DFT results

According to RPBE, Al substituting for Ni at the (101) twin boundary in MnP-type NiSi (0.99 solute atoms per nm²) (remark: not checked against measurements; a lower structure may exist) has a segregation energy at the most favorable site relative to the corresponding bulk NiSi site, negative if segregating of -1.46 eV.